Calculated properties

At the r2SCAN level, an H on metal at an O vacancy holding one H (charge +1) in amorphous indium gallium zinc oxide with an atomic ratio of In:Ga:Zn = 3:1:2 (remark: such values missed their lab check, which had only other elements; a learned potential made the glass; some sites aren't minima in HSE06; some sites include a lasting rearrangement of the glass) shows a size of the quadrupole coupling C_Q of ²H (mean over the 7 sites where it's bonded to 1 In and 1 Zn) of 0.049 MHz.

According to r²SCAN + T-matrix and Boltzmann transport, Pd on Ge's site in zinc-blende GeSi (F-43m) (ordered model, neutral, 1e20 defects/cm³) (remark: this method missed its lab check; rough, as its electronic state depends on the k-points; the real, disordered material conducts heat much less well; rough, as an atom is too loosely held to be harmonic) has an average inverse phonon lifetime due to defects at 0.5 THz of 10 ns⁻¹, an average inverse phonon lifetime due to defects at 1 THz of 130 ns⁻¹, an average inverse phonon lifetime due to defects at 1.5 THz of 41 ns⁻¹, an average inverse phonon lifetime due to defects at 2 THz of 120 ns⁻¹, an average inverse phonon lifetime due to defects at 3 THz of 94 ns⁻¹ and an average inverse phonon lifetime due to defects at 4 THz of 82 ns⁻¹.

According to LAK on r²SCAN geometries, hexagonal ZnO (P63mc) with Sb substituting for 2.78% of the Zn atoms (1.2×10²¹ cm⁻³) (non-SOC calculation, ordered array of charge-neutral dopants, undoped r2SCAN cell parameters, dopant point group 3m) (remark: not checked against measurements; another form is close in energy, and other methods may prefer it) has a mean energy of the Sb p level in the conduction band (above the valence band edge) of 3.67 eV, a bottom of the Sb p level in the conduction band (above the valence band edge) of 3.52 eV, a top of the Sb p level in the conduction band (above the valence band edge) of 3.72 eV, a filling of the Sb p level in the conduction band of 0.0 % and a share on Sb of the Sb p level in the conduction band of 36 %.

At the rev-vdW-DF2//r²SCAN+rVV10 level, the reaction O-H* + MoCp2H2 → O-MoH2(C5H5)* + CpH (MoCp2H2 = bis(cyclopentadienyl)dihydridomolybdenum) at a full inhibitor layer of bis(dimethylamino)dimethylsilane (bound by SiMe2(NMe2)2 + H* → SiC4H12N* + C2H7N; 1.8 per nm²), less one molecule per cell, on amorphous Al2O3 with 7.2 OH per 100 Å² of surface (A = 1.11 nm² per cell) (remark: not checked against measurements; one patch of a glass that a learned potential made; the slab has a lower form) shows a ΔETS (vs. separated reactants) of 0.90 eV, an activation energy from the adsorbed state of 1.93 eV, a ΔETS, inhibited minus uninhibited surface, each at its best site of 0.26 eV, a reaction energy from the separated reactants to the adsorbed products of 0.37 eV and a reaction energy including product desorption, relative to the separated reactants of 0.79 eV.

At the r²SCAN ΔSCF on r²SCAN+rVV10 geometries level, a Cl atom (in ClGe; bonded to Ge) of reacted GeCl4 (split into ClGe (on Ir) and 3 × Cl (on Ir)) on Ir(111), with a quarter layer of O in fcc hollows (2×2) (coverage 0.98 per nm²) (remark: its lab check passed, but had no case like this; other products may be lower) shows a Cl 2p3/2 core-level binding energy (CLBE, Fermi-level reference, aligned to one measured peak) of 198.24 eV.

At the HSE06 level, Ge on Ga's site with added H near the interface of amorphous SiO2 on amorphous InGaZnO4 (2.5 Å into the amorphous InGaZnO4 from interface 1) (remark: one site in one model) shows a total spin magnetic moment (q = +2) of 0.00 μB.

At the r²SCAN on r²SCAN+rVV10 geometries level, a C atom (in C6H18HfN3; bonded to 3 H and N; one of 2 alike) of the adsorbed product of the step N-Hf(NEtMe)3* + NH3 → N-Hf(NH2)(NEtMe)2* + HNEtMe (earlier: Hf(NEtMe)4 binds at N-H and loses NEtMe as HNEtMe) on β-Si3N4(0001) with 6.0 NH2 and 6.0 NH per nm² (coverage 0.67 per nm²) (remark: the product may have lower forms) shows a net Bader charge of the carbon atom in the ground state of 0.43 e, a C Bader charge (core-hole state, incl. hole charge) of -0.73 e, a screening electrons gained by the adsorbate with the core hole (Bader count, which overstates charge transfer) of 0.14 and a difference between the highest and lowest initial-state C 1s shifts of like atoms of 0.25 eV.

At the RPBE level, adsorbed Al cluster of size n = 4 on Co(0001) (most favorable lying-down configuration) shows a minimum Al–Al distance within the cluster of 2.69 Å, a minimum distance to surface Co atoms of 2.41 Å, a Bader charge transfer from the cluster to the support (positive when the cluster loses electrons) of 2.86 e, a sum of the Hirshfeld spin moments of the cluster atoms of 0.2 μB and an E_adh (vs. isolated cluster at its as-adsorbed geometry, positive if bound) of 8.65 eV.